Simulation summary

* BaP₆N₁₂H₄ (space group Fmm2): r2SCAN shifted to the HSE06 gap long-wavelength refractive index 1.88, high-frequency dielectric constant 3.53, n(589 nm) 1.91, Δn(λ → ∞) 0.010, Δn at 589 nm 0.013, Abbe number V_d 49
* ordered In₀.₅Al₀.₅F₂ (space group I4/mcm): r2SCAN shifted to the HSE06 gap long-wavelength refractive index 1.79, high-frequency dielectric constant 3.20, n(589 nm) 1.86, Δn(λ → ∞) 0.138, Δn at 589 nm 0.183, Abbe number V_d 15